First-principles data

compound  symmetry  method  ΔH_mix relative to CuNbSe3 (R-3) and LiNbSe3 (R-3) [meV/atom]
LiCuNb2Se6  R3, #146  r2SCAN  5.008